First-principles data

| Formula | System | Method | d_min(O-Rh) [Å] | Q_Bader of solute O [e] | V_Voronoi(O solute) [Å^3] |
|---|---|---|---|---|---|
| fcc-Rh bicrystal with interstitial O at the asymmetric Σ27 (1 -4 1)/(-11 -4 5) interface, 35.4° misorientation | site ranked 3 of 146 from the most stable by a learned potential, 1.09 solute atoms per nm² | r2SCAN meta-GGA | 1.98 | -0.87 | 12.7 |